We ran r2SCAN shifted to the HSE06 gap on Ca4Ta2O9 [#14] and found that its photon energy at which the direct absorption coefficient reaches 1 μm⁻¹ is 5.74 eV, its calculated onset–gap separation (E_onset − E_gap) is 0.14 eV, its photon energy at which the direct absorption coefficient reaches 10 μm⁻¹ is 5.96 eV, its direct optical absorption coefficient α at λ = 589 nm is 0.00 per μm and its ideal solar cell efficiency for a 0.5 μm thick absorber with direct absorption only is 0.0 %.
We ran r2SCAN on Ag2BiGaS4 [#31] and found that its elastic constant C11 is 114 GPa, its elastic constant C12 is 47.3 GPa, its elastic constant C13 is 49.1 GPa, its elastic constant C22 is 51.7 GPa, its elastic constant C23 is 24.5 GPa and its elastic constant C33 is 69.5 GPa.
When Ba4Tc3O10 [I4/mmm] is calculated with r2SCAN, the DOS effective mass m_d* of the conduction band is 1.4 mₑ, the effective density of states in the conduction band at 300 K is 4.2e+19 per cm³, the energy separation to the next conduction band of the same spin is 0.00 eV, the hole eff. mass is 2.3 mₑ, the valence-band density-of-states effective mass is 3.0 mₑ and the effective density of states at the valence band edge at 300 K is 1.3e+20 per cm³.
We ran r2SCAN on Ca2PtAl3 [R-3m] and found that its shear modulus μ is 55.9 GPa, its Young modulus is 137 GPa, its lateral contraction ratio ν is 0.22, its calculated density is 5.00 g/cm^3, its bulk modulus is 82.7 GPa and its A_U is 0.07.
When RbNi2F6 [#227] is calculated with r2SCAN+U, the Bader partial charge averaged over Rb sites is 0.94 e, the Bader partial charge averaged over Ni sites is 1.63 e and the Bader partial charge averaged over F sites is -0.70 e.
When VMn4Co10Ge5 [#166] is calculated with r2SCAN, the number of electrons in occupied 3d states per V atom is 4.0, the occupied V 3d band centre relative to E_F is -2.78 eV, the number of electrons in occupied 3d states per Mn atom is 5.8, the occupied Mn 3d band centre relative to E_F is -2.48 eV, the number of electrons in occupied 3d states per Co atom is 8.0 and the occupied Co 3d band centre relative to E_F is -2.16 eV.
When NiAu14In [#38] is calculated with r2SCAN, the formation energy per atom is 0.0 eV/atom.
When Rh3In2S2 [R-3m] is calculated with r2SCAN, the number of electrons in occupied 4d states per Rh atom is 8.2, the occupied Rh 4d band centre relative to E_F is -2.54 eV, the number of electrons in occupied 5s states per In atom is 1.2, the occupied In 5s band centre relative to E_F is -5.56 eV, the number of electrons in occupied 5p states per In atom is 1.7 and the occupied In 5p band centre relative to E_F is -3.48 eV.
We ran r2SCAN on Y2RhPt [Amm2] and found that its worst-axis ρ_0λ is 22.2 ×10⁻¹⁶ Ω m².
When beta-MgSO4 is calculated with r2SCAN + spin-orbit coupling, the spin splitting ΔE_VB is 0.00 meV, the coefficient α of the SOC-induced valence-band spin splitting is 0.00 eV Å, the conduction-band spin splitting is 0.00 meV and the spin-splitting coefficient α for conduction electrons is 0.00 eV Å.
We ran r2SCAN+U on NaMn2Mo2O10H3 [C2/m] and found that its net spin moment is 0.0 Bohr magnetons per atom.
We ran r2SCAN on AuSn2 [#61] and found that its bare Drude plasma energy is 3.46 eV, its smallest principal value of unscreened ħω_p is 2.89 eV, its lowest plasmon excitation energy is 12.76 eV, its plasmonic quality factor −ε_1/ε_2 at 633 nm is 0.36, its solar absorptance at zero transmittance is 30 % and its visible light transmittance of a 10 nm film is 12 %.